Calculated properties

trigonal lanthanum yttriate in P3m1, Ca-on-Y substitution (Ca_Y), 25% Ca by DFT (PBEsol) (remark: doubtful) => total magnetization of the cell 0.001 μ_B, maximum local spin moment 0.000 μ_B
rhombohedral AlBiFe2O6 in R3, Pb-on-Bi substitution (Pb_Bi), 1 in 4 by DFT (PBEsol) => total magnetization of the cell 3 μ_B, maximum local spin moment 3.648 μ_B
hexagonal Ge3Si3N8 in P-6, C-on-N substitution (C_N) (next to 3 Si), 1 in 16 by DFT (PBE) => total magnetization of the cell 1 μ_B, maximum local spin moment 0.395 μ_B
rhombohedral YSc2InN4 in R3m, neutral missing Y atom (v_Y), 32-atom cell by DFT (PBE) (remark: doubtful) => total magnetization of the cell 0.467 μ_B, maximum local spin moment 0.177 μ_B
trigonal Hg4Se3Te in P3m1, Ag-on-Hg substitution (Ag_Hg) (site 1 of 4), 1 in 16 by WC (remark: doubtful: the moment doesn't fit the electron count, so bands are partly filled on this k-mesh) => total magnetization of the cell 0.573 μ_B, maximum local spin moment 0.109 μ_B
monoclinic Ga5P2As2Sb in Cm, neutral missing Ga atom (v_Ga) (next to 4 P), 30-atom cell by DFT (PBEsol) (remark: doubtful: the moment doesn't fit the electron count, so bands are partly filled on this k-mesh) => total magnetization of the cell 1.251 μ_B, maximum local spin moment 0.114 μ_B
triclinic MnAlO3 in P-1, F-on-O substitution (F_O) (site 2 of 3), 1 in 18 by PBE+U => total magnetization of the cell 1 μ_B, maximum local spin moment 4.570 μ_B
In3GaSe2S2 in P3m1, Zn substituting for In (site 1 of 3), under -3% of biaxial strain in the (0001) plane, 1 in 12 by PBE+D3(BJ) (remark: doubtful: the moment doesn't fit the electron count, so bands are partly filled on this k-mesh) => total magnetization of the cell 0.558 μ_B, maximum local spin moment 0.028 μ_B
rhombohedral Ni2HfTiO6 in R3, Au-on-Ni substitution (Au_Ni) (site 1 of 2), 1 in 8 by BLYP => total magnetization of the cell 13 μ_B, maximum local spin moment 1.546 μ_B
triclinic NaLiCu2O4 in P-1, neutral missing Cu atom (v_Cu) (site 1 of 2), 24-atom cell by DFT (PBE) => total magnetization of the cell 2.999 μ_B, maximum local spin moment 0.453 μ_B
perovskite lanthanum scandium oxide, Ti-on-Sc substitution (Ti_Sc), 25% Ti by DFT (PBEsol) => total magnetization of the cell 1 μ_B, maximum local spin moment 0.500 μ_B
cubic strontium hafnium oxide in Pm-3m, neutral missing Hf atom (v_Hf), 40-atom cell by DFT (PBE) (remark: doubtful: the moment doesn't fit the electron count, so bands are partly filled on this k-mesh) => total magnetization of the cell 2.339 μ_B, maximum local spin moment 0.330 μ_B
tetragonal HfZrGe2O8 in I-4, Al-on-Ge substitution (Al_Ge) (site 2 of 2), 1 in 4 by WC => total magnetization of the cell 1 μ_B, maximum local spin moment 0.127 μ_B
BaH2 in Pnma, Sc substituting for Ba, 1 in 8 by r2SCAN meta-GGA (remark: doubtful) => total magnetization of the cell 0.999 μ_B
GeO2 in I41/amd, neutral Ge vacancy, 30-atom cell by DFT (PBE) => total magnetization of the cell 4 μ_B, maximum local spin moment 0.397 μ_B
HfSiO4 in I41/amd, Nb substituting for Hf, 1 in 6 by revTPSS => total magnetization of the cell 1 μ_B, maximum local spin moment 0.878 μ_B
monoclinic GeSiN2O in P21, S-on-N substitution (S_N) (next to 2 Ge and 1 Si), 8.33% S by DFT (PBEsol) => total magnetization of the cell 1 μ_B, maximum local spin moment 0.138 μ_B
rhombohedral scandium orthoaluminate in R32, Zn-on-Al substitution (Zn_Al), 1 in 8 by DFT (PBE) => total magnetization of the cell 1 μ_B, maximum local spin moment 0.094 μ_B
GaAlO3 in R32, Pb substituting for Al, 1 in 8 by DFT (PBE) => total magnetization of the cell 0.926 μ_B, maximum local spin moment 0.238 μ_B
VAl3O6 in R3, neutral V vacancy, 40-atom cell by DFT (PBE) => total magnetization of the cell 2.999 μ_B, maximum local spin moment 0.987 μ_B
rhombohedral Li2NbBiO6 in R3, Sn-on-Bi substitution (Sn_Bi), 1 in 4 by r2SCAN meta-GGA (remark: doubtful) => total magnetization of the cell 1 μ_B
monoclinic Ga3Al4As4Sb3 in Cm, Sn-on-Al substitution (Sn_Al) (site 3 of 4), 1 in 12 by DFT (PBE) (remark: doubtful) => total magnetization of the cell 0.250 μ_B, maximum local spin moment 0.044 μ_B
LaBiI6, neutral missing Bi atom (v_Bi) in a sheet, 32-atom cell by DFT (PBE) => total magnetization of the cell 3 μ_B, maximum local spin moment 0.315 μ_B
α-rubidium tetrafluoroaluminate in P4/mbm, Cd-on-Al substitution (Cd_Al), 1 in 4 by DFT (PBE) => total magnetization of the cell 1 μ_B, maximum local spin moment 0.197 μ_B
Al6P5N in P31m, neutral H interstitial, 36-atom cell by DFT (PBE) (remark: doubtful: the moment doesn't fit the electron count, so bands are partly filled on this k-mesh) => total magnetization of the cell 0.853 μ_B, maximum local spin moment 0.161 μ_B
Ruddlesden–Popper Sr3V2O7, N-on-O substitution (N_O) (site 3 of 3), 14.3% N by HSEsol (remark: doubtful: the k-mesh, or the interpolation on it, may be too coarse) => total magnetization of the cell 0.249 μ_B, maximum local spin moment 0.174 μ_B
trigonal SbBN2 in P-3m1, neutral missing Sb atom (v_Sb), 32-atom cell by rev-vdW-DF2 (remark: doubtful: the moment doesn't fit the electron count, so bands are partly filled on this k-mesh) => total magnetization of the cell 1.999 μ_B, maximum local spin moment 0.419 μ_B
tetragonal Cd2HgS3 in I-4m2, neutral missing Hg atom (v_Hg), under +1% of biaxial strain in the (001) plane, 30-atom cell by DFT (PBEsol) (remark: doubtful) => total magnetization of the cell 0.405 μ_B, maximum local spin moment 0.029 μ_B
trigonal Cd4Hg2SSe5 in P3m1, neutral missing Cd atom (v_Cd) (site 4 of 4), 36-atom cell by vdW-DF-cx (remark: doubtful) => total magnetization of the cell 0.405 μ_B, maximum local spin moment 0.101 μ_B
trigonal Na2PdC2 in P-3m1, B-on-C substitution (B_C), under -1.2% of biaxial strain in the (0001) plane (on the ordered crystal's own axes), 8.33% B by BLYP => total magnetization of the cell 0.999 μ_B, maximum local spin moment 0.246 μ_B
β-trigermanium tetranitride in P63/m, Al-on-Ge substitution (Al_Ge), 1 in 12 by DFT (PBE) (remark: doubtful: the moment doesn't fit the electron count, so bands are partly filled on this k-mesh) => total magnetization of the cell 0.843 μ_B, maximum local spin moment 0.162 μ_B
monoclinic Ga5AlPAs5 in Pm, neutral antisite As on the Ga sublattice (As_Ga) (site 5 of 5), 24-atom cell by r2SCAN meta-GGA (remark: doubtful) => total magnetization of the cell 0.006 μ_B